DFT results

IrRh2Ni2Al5 in P4/mmm by GGA-PBEsol -> density of states within about 0.2 eV of the Fermi energy 0.418 states/eV per atom, Hill-averaged shear modulus GH 86.45 GPa, polycrystalline Young's modulus (Hill) 227.1 GPa, elastic stiffness c11 291.4 GPa, elastic stiffness c12 145.1 GPa, elastic stiffness c13 177.4 GPa
orthorhombic TiCoIr in Imma by MACE-MPA-0 (machine-learned potential) -> enthalpy of formation -0.47 eV/atom
monoclinic Hf2Se3Te in P2/m, neutral vacant Se site (VSe) (site 3 of 3), vs. pure elements, 24 atoms/cell by GGA-PBEsol (remark: doubtful: it includes the strain energy of another functional's geometry) -> defect formation energy 3.79 eV
La2CoPtO6 in P21/c, neutral O vacancy (site 2 of 3), 40-atom cell by r2SCAN+rVV10 -> total spin magnetic moment of the cell 12 μ_B, maximum site-projected spin moment 2.550 μ_B
TaPd2Cu in P4/mmm, (110) surface, 4.0 Å film by GGA-PBEsol -> density of states within about 0.2 eV of the Fermi energy 0.957 states/eV per atom
Ni2Cu7 in P-62m by HISS -> density of states within about 0.4 eV of the Fermi energy 0.275 states/eV per atom
orthorhombic Nb2Sn3 in Cmce by GGA-PBEsol -> enthalpy of formation -0.19 eV/atom
tetragonal InGaS2 in I4/mcm by MACE-MPA-0 (machine-learned potential) -> enthalpy of formation -0.53 eV/atom
KScS2 in R-3m, (11-20) surface, 9.5 Å film by TASK -> IP 4.51 eV
Ti2Ru2NiAl in P3m1, neutral Al-on-Ti antisite (next to 3 Al, 3 Ni, 5 Ru and 3 Ti), 36-atom cell by r²SCAN -> density of states within about 0.4 eV of the Fermi energy 0.648 states/eV per atom
(11-20)-oriented hexagonal BaPtZn surface in P-6m2, thickness t = 4.4 Å by GGA-PBEsol -> E_vac − EF 2.74 eV
orthorhombic WSSe in Pmma, neutral Se self-interstitial (Se_i), vs. pure elements, 24 atoms/cell by vdW-DF3-opt1 (remark: doubtful: it includes the strain energy of another functional's geometry) -> defect formation energy 2.77 eV
monoclinic MgZn3W4O16 in P2, neutral Mg self-interstitial (Mg_i), 24-atom host supercell by GGA-PBEsol -> total spin magnetic moment of the cell 1.981 μ_B, maximum site-projected spin moment 0.263 μ_B
orthorhombic Sc5Pd2As in Fmmm, neutral vacant Sc site (VSc) (11-fold site), vs. pure elements, 32 atoms/cell by HSE06 (remark: doubtful: it includes the strain energy of another functional's geometry) -> defect formation energy 2.39 eV
tetragonal Ti2Pd2GaBi in I-42d by r2SCAN+D3(BJ) -> calculated Eg 0.54 eV
(101)-oriented tetragonal Ta5Pd surface in P4/mmm, thickness t = 12.4 Å by r²SCAN -> surface formation energy 2.66 J/m²
Ti4Nb4Rh in I4/mmm, (110) surface, 13.6 Å film by r2SCAN+D3(BJ) -> surface formation energy 2.65 J/m²
(010)-oriented orthorhombic CoPt5 surface in Cmmm, thickness t = 17.4 Å by HSE06 -> E_vac − EF 5.45 eV
Y2IrNi in Amm2, (010) surface, 5.8 Å film by GGA-PBEsol -> E_vac − EF 3.73 eV
rhombohedral BaSr2Cu in R3m, Sr-site Hf (HfSr) (site 1 of 2), site fraction 1/14 by HSE06 -> substitution energy E_sub 2.02 eV
(100)-oriented tetragonal SrNiAgGe surface in P4/nmm, thickness t = 4.0 Å by LDA -> E_vac − EF 3.91 eV
(110)-oriented orthorhombic BaCaZnAs2 surface in Cmc2_1, thickness t = 16.7 Å by vdW-DF-C09 -> electron affinity χ 1.48 eV
tetragonal Pd9Sn2Bi in P4/mmm, neutral vacant Sn site (VSn), vs. pure elements, 24 atoms/cell by PET-OMAD-S (machine-learned potential) -> defect formation energy 3.35 eV
Zr2GaB in R-3m by r2SCAN+SOC -> density of states within about 0.4 eV of the Fermi energy 0.496 states/eV per atom